When zinc-blende AlP (F-43m) (-1% uniaxial strain along [111]) is calculated with GFN1-xTB (tight binding), the energy relative to the unstrained cell is 0.748 meV/atom and the uniaxial stress, positive in tension is -1.162 GPa.